Computed values

W2Se3Te (C2/m)
functional: optB88-vdW
E − E(Imm2 order, 36% unlike pairs): 0.351 meV atom⁻¹